First-principles data

| compound | symmetry | case | theory | remark | result |
|---|---|---|---|---|---|
| MgZn2SeTe2 | P3m1 | As substituting for Te (next to 3 Mg and 1 Zn), 1 in 18 | MS-B86bl | doubtful: it includes the strain energy of another functional's geometry | substitution energy 1.6 eV |
| elemental iodine | C2 | Se_I (site 3 of 4), 1 in every 24 substituted | HSE06+D3(BJ) | - | calculated gap between filled and empty levels 0.915 eV; net spin moment of the cell 1 μB; largest spin moment on one atom 0.418 μB |
| Ni3FeB2 | C2 | V_B× (next to 2 B, 4 Fe and 4 Ni), 36-atom supercell | hybrid DFT (HSE06) | - | density of states within about 0.4 eV of the Fermi level 0.274 states/eV per atom; spin polarisation near the Fermi level -22.26 %; net spin moment of the cell 22.11 μB; largest spin moment on one atom 3.131 μB |
| CsH2I | Pmmn | Te_I, 1 in every 8 substituted | hybrid DFT (HSE06) | - | calculated widest gap near the Fermi level 2.962 eV; calculated gap between filled and empty levels 1.292 eV; net spin moment of the cell 1 μB; largest spin moment on one atom 0.566 μB |
| CoNbP (10-10) surface | P-62m | film 20.8 angstroms in thickness | HISS | - | work function 3.6 eV |
| V5Nb (10-10) surface | P-3m1 | film 14.8 angstroms in thickness | DFT (PBEsol) | - | work function 3.9 eV |
| In2Zr3HfMg2 | Fmmm | - | DFT (r2SCAN) | - | mean distance from Hf to its 12 nearest neighbours 3.130 Å |
| Al9NiPt5 | P3m1 | V_Al× (site 8 of 9), supercell size: 45 atoms, reference: pure elements | r2SCAN+rVV10 | - | formation energy 3.1 eV |